Calculated properties

diamond-cubic germanium, Ag on a lattice site, at the measured lattice, charge -2, spin 1/2, about Cs symmetry, nucleus: Ag with 4 Ge at 2.43 to 2.48 Å, part of the defect, 2.48 Å from the atom with the most spin by HSE06 (remark: transition-metal guests' couplings missed their lab check; probably depends on the cell's size; sensitive to the k-mesh; rough, as it's sensitive to the k-mesh; the orbital term is left out, and may be large) => principal ¹⁰⁷Ag hyperfine value (smallest in size) -14.7 MHz, principal ¹⁰⁷Ag hyperfine value (middle in size) 24.5 MHz, principal ¹⁰⁷Ag hyperfine value (largest in size) 29.7 MHz, core-polarization part of the isotropic ¹⁰⁷Ag hyperfine coupling 2.29 MHz